First-principles data

[r2SCAN+rVV10] a shorted capacitor of polar (Pca21) Hf0.5Zr0.5O2 (001) between Ti-ended TiN(111) electrodes, 8 cation planes thick, ordered alloy, rock-salt TiN strained to fit the film, abrupt single-domain model, polarization counted from cubic fluorite, with La in place of all the outermost cations and 1/2 O removed for each outermost cation at its top interface, polarized away from the top interface, planes counted from the interface that the polarization points away from (remark: not checked against measurements; the film became distorted at an interface): density of states at the Fermi level in cation plane 7 = 0.042 per eV per cation, density of states at the Fermi level in cation plane 8 = 0.31 per eV per cation
[r2SCAN+rVV10] shorted metal-ferroelectric-metal structure of Pca2_1 Hf₀.₅Zr₀.₅O₂(001) with Mo(110) as top and bottom electrodes, 8 cation planes thick, ordered alloy, bcc Mo strained to fit the film, abrupt single-domain model, polarization counted from cubic fluorite, with Sr in place of all the outermost cations and 1 O removed for each outermost cation at its top interface, polarized away from the top interface, planes counted from the interface that the polarization points away from (remark: not checked against measurements): density of states at the Fermi level in cation plane 7 = 0.0089 per eV per cation, density of states at the Fermi level in cation plane 8 = 0.18 per eV per cation
[r2SCAN+rVV10] a shorted capacitor of polar (Pca21) Hf0.5Zr0.5O2 (001) between Ru(0001) electrodes, 8 cation planes thick, ordered alloy, hcp Ru strained to fit the film, abrupt single-domain model, polarization counted from cubic fluorite, polarized from bottom to top, with one O vacancy in the outermost layer at the top interface, one per 79 Å², neutral cell, planes counted from the interface that the polarization points away from (remark: not checked against measurements; the electrode is strained by up to 5.9%): density of states at the Fermi level in cation plane 7 = 0.0073 per eV per cation, density of states at the Fermi level in cation plane 8 = 0.16 per eV per cation
[r2SCAN+rVV10] RuO₂/o-ZrO₂/RuO₂ stack in short circuit ((001)-oriented Pca2_1 film, O-terminated (100) electrodes), 8 cation planes thick, rutile RuO2 strained to fit the film, abrupt single-domain model, polarization counted from cubic fluorite, polarized from bottom to top, with one O moved from the film's outermost layer into the electrode at the bottom interface, one per 80 Å², neutral cell, planes counted from the interface that the polarization points away from (remark: not checked against measurements; an electrode reconstructed; the film's middle turned into the tetragonal phase): density of states at the Fermi level in cation plane 7 = 0.0021 per eV per cation, density of states at the Fermi level in cation plane 8 = 0.039 per eV per cation
[r2SCAN+rVV10] TiN/o-HfO₂/TiN stack in short circuit ((001)-oriented Pca2_1 film, Ti-terminated (111) electrodes), 8 cation planes thick, rock-salt TiN strained to fit the film, abrupt single-domain model, polarization counted from cubic fluorite, with 1 O removed for each outermost cation at its top interface, polarized away from the top interface, planes counted from the interface that the polarization points away from (remark: not checked against measurements): density of states at the Fermi level in cation plane 7 = 0.018 per eV per cation, density of states at the Fermi level in cation plane 8 = 0.31 per eV per cation
[r2SCAN+rVV10] short-circuited Ir(001)/KNbO₃(001)/Ir(001) capacitor with a tetragonal P4mm film, N = 16 cation planes, terminations NbO₂ (bottom) and KO (top), Ir electrodes, fcc, in-plane lattice set by the film, sharp interfaces, single domain, P toward the top interface, planes indexed from the interface that P points away from (remark: not checked against measurements): density of states at the Fermi level in cation plane 7 = 5e-05 per eV per cation, density of states at the Fermi level in cation plane 8 = 6.6e-07 per eV per cation, density of states at the Fermi level in cation plane 9 = 4.9e-05 per eV per cation, density of states at the Fermi level in cation plane 10 = 1.6e-06 per eV per cation, density of states at the Fermi level in cation plane 11 = 0.00042 per eV per cation, density of states at the Fermi level in cation plane 12 = 1.4e-05 per eV per cation
[r2SCAN+rVV10] short-circuited VN(001)/KNbO₃(001)/VN(001) heterostructure with KNbO₃ in the tetragonal P4mm phase, 17 cation planes thick, ending in KO, rock-salt VN strained to fit the film, started as one domain, polarity named as it started, planes counted from the interface that the polarization points away from (remark: not checked against measurements; the film split into two opposed domains, so its polarization and field are only means): density of states at the Fermi level in cation plane 7 = 0.0091 per eV per cation, density of states at the Fermi level in cation plane 8 = 0.84 per eV per cation, density of states at the Fermi level in cation plane 9 = 0.013 per eV per cation, density of states at the Fermi level in cation plane 10 = 1.0 per eV per cation, density of states at the Fermi level in cation plane 11 = 0.012 per eV per cation, density of states at the Fermi level in cation plane 12 = 0.80 per eV per cation
[r2SCAN+rVV10] hexagonal wurtzite Zn₀.₆₇Mg₀.₃₃O(0001) slab between the Rh-terminated (001) surfaces of two RhAl electrodes shorted together, 8 cation planes thick, ordered alloy with zigzag chains of the rarer cation, CsCl-type RhAl strained to fit the film, abrupt single-domain model, planes numbered from the interface P points away from (remark: not checked against measurements; the electrode is strained by up to 5.8%): density of states at the Fermi level in cation plane 7 = 0.012 per eV per cation, density of states at the Fermi level in cation plane 8 = 0.056 per eV per cation
[r2SCAN+rVV10] wurtzite Al₀.₆₇Sc₀.₃₃N(0001) film sandwiched between two Pt(111) electrodes under short-circuit boundary conditions, 8 cation planes thick, ordered alloy with zigzag chains of the rarer cation, fcc Pt strained to fit the film, abrupt single-domain model, with Ru in place of the metal of the electrode's first plane at its top interface, polarized toward the top interface, planes counted from the interface that the polarization points away from (remark: not checked against measurements): density of states at the Fermi level in cation plane 7 = 0.0076 per eV per cation, density of states at the Fermi level in cation plane 8 = 0.051 per eV per cation